Computed values

crystal, space group, functional, remark, WNbV2C3–WNbCr2C3 mixing energy (R3m endmembers as reference) [meV atom⁻¹]
W2Nb2V3CrC6, Pm, DFT (r2SCAN), "doubtful: the cells may be in different spin or electronic states, so their differences needn't come from the stated change", -14.08